Calculated properties

When interstitial Si in orthorhombic perovskite NbSrO3 is calculated with r2SCAN, the change of the cell's net moment with one Si atom added is 0.00 μB.